## orthorhombic HfTi2Ni3Sn3 in Imm2
r2SCAN+rVV10 results
remark: doubtful: it includes the strain energy of another functional's geometry
E_f: -0.62 eV atom⁻¹